First-principles data

DFT (r2SCAN) run on Hf2ZrNi4Bi4 (I-42m) finished: size of the Zr NMR quadrupolar coupling CQ = 6.16 MHz, Zr NQR frequency ν_NQR (highest line) = 1.85 MHz, nickel electric field gradient (Vzz) = -3.12 ×10²¹ V/m², quadrupole asymmetry parameter for nickel = 0.15, size of the Ni NMR quadrupolar coupling CQ = 12.2 MHz, Ni NQR frequency ν_NQR (highest line) = 6.13 MHz
r2SCAN+U run on Ba2LaFe3O9 (P-3m1, no. 164) finished: size of the La NMR quadrupolar coupling CQ = 35.3 MHz, La NQR frequency ν_NQR (highest line) = 7.56 MHz
DFT (r2SCAN) run on Ta2NbFe8Al (P3m1, no. 156) finished: size of the Al NMR quadrupolar coupling CQ = 0.193 MHz, Al NQR frequency ν_NQR (highest line) = 0.058 MHz
r2SCAN+rVV10 run on LaIn2AlS6 (C2/c, no. 15) finished: size of the In NMR quadrupolar coupling CQ = 174 MHz, In NQR frequency ν_NQR (highest line) = 28.7 MHz, aluminum electric field gradient (Vzz) = -2.05 ×10²¹ V/m², quadrupole asymmetry parameter for aluminum = 0.56, size of the Al NMR quadrupolar coupling CQ = 7.25 MHz, Al NQR frequency ν_NQR (highest line) = 2.06 MHz
DFT (r2SCAN) run on Ni2Zr3B2N3 (I4/mmm, no. 139) finished: size of the B NMR quadrupolar coupling CQ = 0.644 MHz, B NQR frequency ν_NQR (highest line) = 0.322 MHz
DFT (r2SCAN) run on Ni6ZnSb (P-6m2, no. 187) finished: size of the Sb NMR quadrupolar coupling CQ = 31.8 MHz, Sb NQR frequency ν_NQR (highest line) = 9.36 MHz
DFT (r2SCAN) run on Pd8In2Al (Immm, no. 71) finished: size of the Al NMR quadrupolar coupling CQ = 6.94 MHz, Al NQR frequency ν_NQR (highest line) = 2.04 MHz
DFT (r2SCAN) run on Ru2TaIn (P4/mmm, no. 123) finished: size of the Ta NMR quadrupolar coupling CQ = 787 MHz, Ta NQR frequency ν_NQR (highest line) = 169 MHz, indium electric field gradient (Vzz) = -3.87 ×10²¹ V/m², quadrupole asymmetry parameter for indium = 0.00, size of the In NMR quadrupolar coupling CQ = 72.3 MHz, In NQR frequency ν_NQR (highest line) = 12.0 MHz
r2SCAN+rVV10 run on C7H12INO (P-1) finished: size of the N NMR quadrupolar coupling CQ = 3.36 MHz, N NQR frequency ν_NQR (highest line) = 2.88 MHz, iodine electric field gradient (Vzz) = 97.4 ×10²¹ V/m², quadrupole asymmetry parameter for iodine = 0.03, size of the I NMR quadrupolar coupling CQ = 1620 MHz, I NQR frequency ν_NQR (highest line) = 486 MHz
r2SCAN+rVV10 run on K2ZnSnTe4 (I-42m, no. 121) finished: size of the Zn NMR quadrupolar coupling CQ = 1.54 MHz, Zn NQR frequency ν_NQR (highest line) = 0.462 MHz, tin electric field gradient (Vzz) = -1.71 ×10²¹ V/m², quadrupole asymmetry parameter for tin = 0.00, tellurium electric field gradient (Vzz) = 46.2 ×10²¹ V/m², quadrupole asymmetry parameter for tellurium = 0.66
DFT (r2SCAN) run on CaTh(PO4)2 (P-1, no. 2) finished: size of the Th NMR quadrupolar coupling CQ = 1691 MHz, Th NQR frequency ν_NQR (highest line) = 462 MHz
DFT (r2SCAN) run on Ba2Pt4ZnIn3 (P-4m2) finished: size of the Zn NMR quadrupolar coupling CQ = 11.2 MHz, Zn NQR frequency ν_NQR (highest line) = 3.36 MHz